Computed values

An F atom (bonded to Ir of the surface; accepting an H bond from O) of reacted HF (split into F (on Ir) and H (on O)) on Ir(111) surface with a 1/4 ML (2×2) oxygen overlayer in fcc hollow sites (surface coverage 0.98 nm⁻²) was studied in r2SCAN+rVV10 (remark: other products may be lower), where its fluorine–iridium bond distance to the surface equals 2.00 Å, its H···A hydrogen-bond length (accepted from O) equals 1.61 Å and its vertical distance above the highest heavy atom of the adsorbate-free surface equals 0.7 Å.